At the PBEsol level, the (1 1 0) facet of orthorhombic Au3 Pt1 (Pmmm, orthorhombic) (4.6 Å film) shows a near-Fermi-level density of states (DOS, window half-width ≈ 0.2 eV) of 0.767 states/eV per atom.
According to HSE06, tetragonal Co1 Ni3 Sc4 (P4/mmm, tetragonal) has a near-Fermi-level density of states (DOS, window half-width ≈ 0.2 eV) of 0.404 states/eV per atom, a spin polarization ratio near the Fermi energy of 14.34 % and a maximum local spin moment of 1.463 μ_B.